First-principles data

[DFT (LDA)] Heusler MnCo2Si (Fm-3m), Sc substituting for Co, 1 in 16: density of states within about 0.4 eV of the Fermi energy = 0.621 states/eV per atom, spin polarization near the Fermi level = -6.60 %, net spin magnetic moment per cell = 39.12 μB, maximum local spin moment = 2.889 μB
[DFT-HSE06] MgWSe4 (P2/c): calculated bandgap = 0.00 eV
[rev-vdW-DF2] ordered Hf0.5Zr0.5S2 (C2/c): median of the energy distribution of optical transitions = 3.527 eV
[DFT-HSE06] L12 Pt3Sn(111) (Pm-3m), t_film = 9.3 Å: E_vac − EF = 5.27 eV
[optB88-vdW] ScHfIr2 (P4/mmm), (110) surface, 8.8 Å film (remark: doubtful): density of states within about 0.2 eV of the Fermi energy = 0.628 states/eV per atom
[DFT-r2SCAN] ScGaIn6Al2N10 (C2): mixing enthalpy with respect to Imm2 ScIn3AlN5 and Imm2 GaIn3AlN5 = 2.290 meV/atom
[DFT-r2SCAN] Li3ClI2 (Imm2), neutral iodine vacancy, 30 atoms per supercell, pure elements as reference: E_f = 4.02 eV
[DFT-HSE06] Sr3SSe2 (P-3m1), neutral Se-on-S antisite, 24-atom cell: calculated widest band gap in the vicinity of the Fermi level = 3.107 eV, calculated energy gap between occupied and unoccupied states = 3.107 eV
[DFT-PBEsol] Ti2V2CN3 (R-3m), (11-20) surface, 5.9 Å film: calculated bandgap = 0.00 eV
[HSEsol+SOC] Y2PtTe, (11-20)-oriented film, approximately 10 Å thick, indexed in the unit cell of the ordered structure: E_vac − EF = 3.45 eV
[HSEsol] Ag2Zn2InGaS6 (P1): strong-absorption onset (α = 10 μm⁻¹) = 3.482 eV, R at 589 nm = 19.48 %, refractive index n (λ = 589 nm) = 2.577, 589 nm extinction coefficient = 0.088, refractive index n (λ = 193 nm) = 2.581, 193 nm extinction coefficient = 1.301
[MACE-MPA-0 (machine-learned potential)] FeNi4 (I4/m): G_VRH = 93.95 GPa, polycrystalline Young's modulus (Hill) = 244.0 GPa, Hill-averaged Poisson ratio = 0.298, aggregate compressional wave velocity VP = 6.140 km s⁻¹, transverse sound velocity vt of the polycrystalline aggregate = 3.291 km s⁻¹, Debye temperature (elastic) = 490.1 K
[optB88-vdW] Zr2Co2Cu (P4/mbm) (remark: doubtful: it includes the strain energy of another functional's geometry): formation enthalpy = -0.28 eV atom⁻¹
[r²SCAN+SOC] LaZrTe3 (C2/m): density of states within about 0.2 eV of the Fermi energy = 0.632 states/eV per atom
[PBEsol+DMFT] HfFeGe (I4/mmm): largest paramagnetic-state d-shell local moment at long times = 1.753 μB, instantaneous d-shell moment (maximum over sites) = 2.318 μB
[DFT (LDA)] stannite Cu2ZnGeS4 (I-42m), Cd substituting for Zn, 1 in 5: substitution energy = 0.60 eV
[DFT-r2SCAN] Al4Ti3C6 (R-3m), zirconium incorporated on the titanium sublattice (site 2 of 2), 1-in-12 replacement: density of states within about 0.4 eV of the Fermi energy = 0.154 states/eV per atom
[DFT-r2SCAN] CoNi3Cu10 (C2): formation enthalpy = 0.06 eV atom⁻¹
[MS0] MoGe5N8 (Pmna), widely separated impurity pair (remark: doubtful: it includes the strain energy of another functional's geometry): energy change ΔE on forming the pair from isolated defects = -0.213 eV
[HISS] BiSeBr (bismuth selenobromide), antimony incorporated on the selenium sublattice in a sheet, 1-in-12 replacement (remark: doubtful): ionization potential = 6.56 eV
[DFT-r2SCAN] AlBAs2 (P1), neutral As vacancy (site 1 of 6), 24-atom cell: calculated energy gap between occupied and unoccupied states = 0.000 eV
[PBEsol+D3(BJ)] In2Ga2Al3As7 (Cm), phosphorus incorporated on the arsenic sublattice (site 3 of 4), 1-in-14 replacement (remark: doubtful: it includes the strain energy of another functional's geometry): substitution energy = -0.13 eV
[DFT-PBEsol] GdSF (P4/nmm), neutral Gd vacancy, 24-atom cell: mean outward displacement of first-shell atoms from the defect site = 0.181 Å, max. displacement of host atoms = 0.183 Å
[DFT-r2SCAN] Sr2TeH2 (I4/mmm): average volume per atom = 22.7 A^3/atom